Simulation summary

Compound  Space group  Theory  Remark  Energy of mixing from CsRbNa2S2 and CsRbNa2Se2 in the P4mm structure [meV/atom]
Cs2Rb2Na4Se3S  I4mm  BLYP  doubtful: it includes the strain energy of another functional's geometry  2.673